DFT results

With r²SCAN, we obtain for Pt2RhB(100) (space group Pmmn) (slab thickness = 5.6 Å) a mean nearest-neighbor separation of 2.011 Å, an extent of the slab's atomic coordinates along the surface normal of 4.223 Å and a minimum interatomic distance of 1.911 Å.
With r²SCAN, we obtain for Ta2HfC2(010) (space group Immm) (slab thickness = 4.3 Å) a mean nearest-neighbor separation of 2.177 Å, an extent of the slab's atomic coordinates along the surface normal of 2.454 Å and a minimum interatomic distance of 2.126 Å.
Calculations on CuPt2SrSi2(10-10) (space group P-3m1) (slab thickness = 10.8 Å) with r²SCAN yield a mean nearest-neighbor separation of 2.523 Å, an extent of the slab's atomic coordinates along the surface normal of 9.554 Å and a minimum interatomic distance of 2.248 Å.
Calculations on LaCaAsSe(11-20) (space group R3m) (slab thickness = 6.4 Å) with HSE yield a mean nearest-neighbor separation of 2.920 Å, an extent of the slab's atomic coordinates along the surface normal of 4.432 Å and a minimum interatomic distance of 2.844 Å.